{"formula": "Zr3SnO8", "sg": "I-42m, No. 121", "xc": "GGA-PBEsol", "remark": "doubtful: the cell and its end members may not have kept one structure", "alloy formation enthalpy from the P42/nmc parent compounds ZrO2 and SnO2 [meV atom⁻¹]": -7.970}
{"formula": "ZrSn3O8", "sg": "I-42m, No. 121", "xc": "LDA", "remark": "doubtful: it includes the strain energy of another functional's geometry", "alloy formation enthalpy from the P42/nmc parent compounds ZrO2 and SnO2 [meV atom⁻¹]": -5.131}